Crystal; Space group; Theory; Result
Rb6KO4; P63mc; r2SCAN+rVV10; "average partial charge on rubidium by Bader partitioning 0.78 e; average partial charge on potassium by Bader partitioning 0.76 e; average partial charge on oxygen by Bader partitioning -1.36 e"
Mg₂ZrS₄ (magnesium zirconium sulfide); Cmcm, no. 63; r2SCAN meta-GGA; "E_above_hull 67 meV atom⁻¹; cohesive energy E_c 4.65 eV per atom; mass density 3.38 g cm⁻³"
FePd9Cu2; P4/mmm; r2SCAN meta-GGA; "mean Fe Bader volume 10.5 Å^3; mean Pd Bader volume 15.3 Å^3; mean Cu Bader volume 11.3 Å^3"
CaOs2O6; P-31m; r2SCAN meta-GGA; splitting between the top valence band and the next same-spin band 0.00 eV
YPTe; Pnma; r2SCAN meta-GGA; "P–P nearest-neighbor distance 2.28 Å; Y–P nearest-neighbor distance 2.85 Å; Y–Te nearest-neighbor distance 3.02 Å"
Na₃Ni₂ScO₆ (sodium nickel scandium oxide); C2/m, no. 12; r2SCAN+U shifted to the HSE06 gap; "long-wavelength index of refraction 2.13; high-frequency relative permittivity 4.54; 589 nm refractive index 2.31; birefringence Δn at long wavelengths 0.468; Δn at 589 nm 0.640; energy at which direct absorption first reaches 1 per micrometre 2.39 eV"
Y₄GaAlO (yttrium gallium aluminum oxide); Cmcm, no. 63; r2SCAN meta-GGA; "electron occupation of the 4d subshell per yttrium atom 1.8; Y 4d-band center vs. E_F (occupied states) -2.16 eV; electron occupation of the 4s subshell per gallium atom 1.2; Ga 4s-band center vs. E_F (occupied states) -6.15 eV; electron occupation of the 4p subshell per gallium atom 2.7; Ga 4p-band center vs. E_F (occupied states) -1.48 eV"
As1 C1 Cs2 Mn1 O7; P2₁/m, no. 11; r2SCAN+U; "electron occupation of the 4s subshell per arsenic atom 0.5; band center ε_4s − E_VBM of occupied As states -8.13 eV; electron occupation of the 4p subshell per arsenic atom 1.2; band center ε_4p − E_VBM of occupied As states -4.14 eV; electron occupation of the 2p subshell per oxygen atom 4.9; band center ε_2p − E_VBM of occupied O states -2.62 eV"